DFT results

Within hybrid DFT (HSE06), a (110) film of Zr2NbAg (about 7 Å thick, with Li for the outermost Ag) is found to have a work function of 4.12 eV. the Au2BaSe4Si(001) surface in I222, #23 (4.1 Å film) was studied in r²SCAN+rVV10 (remark: doubtful: it includes the strain energy of another functional's geometry), where its surface energy σ equals 0.45 J/m². Within DD-RSH-CAM, Zn2SSe in Pm is found to have a calculated largest energy gap near the Fermi level of 3.328 eV and a calculated HOMO-LUMO energy gap ΔEHL of 3.328 eV. Neutral interstitial phosphorus in monoclinic P2W (36-atom cell, W-rich) was studied in hybrid DFT (HSE06) (remark: doubtful: it includes the strain energy of another functional's geometry), where its energy of formation equals 5.03 eV.